DFT results

Compound & Space group & Theory & HSE06 minimum direct gap deformation potential dE_g^dir/d ln V [eV] \\
\hline
CoRhO3 & R3c & HSE06 under pressure (with r²SCAN's cells and pressures) & -2.30 \\
Rb2K4CdP2Te & P4/mmm & HSE06 under pressure (with r²SCAN's cells and pressures) & -2.32 \\
LuSc₃C₃ & R3c & HSE06 under pressure (with PBEsol's cells and pressures) & 3.92 \\